Simulation summary

monoclinic Hf2RhAu (#12), 197Au Mössbauer spectrum by r2SCAN => Au Mössbauer ΔE_Q 3.49 mm/s, gold electric field gradient (V_zz) 32.1 ×10²¹ V/m², Au quadrupolar asymmetry parameter η_Q 0.38
Mg4PdAgAu2 (R-3m), 197Au Mössbauer spectrum by r2SCAN => Au Mössbauer ΔE_Q -0.02 mm/s, gold electric field gradient (V_zz) -0.172 ×10²¹ V/m², Au quadrupolar asymmetry parameter η_Q 0.00